Calculated properties

With r2SCAN+rVV10, we obtain for the (111) surface of LiAlC (lithium aluminum carbide) (#216) (remark: may be polar) a specific surface energy of 2.12 J m-2.